Calculated properties

- K3VBr6 in R-3c: r2SCAN+U+rVV10 heat capacity per unit mass at constant volume and 298 K 0.374 J/g·K
- BaSrCa2Te4 in P2/m: r2SCAN+rVV10 heat capacity per unit mass at constant volume and 298 K 0.239 J/g·K
- NaP4N7 in C2/c: r2SCAN heat capacity per unit mass at constant volume and 298 K 0.685 J/g·K
- TlCu2O2 in Imma: r2SCAN heat capacity per unit mass at constant volume and 298 K 0.290 J/g·K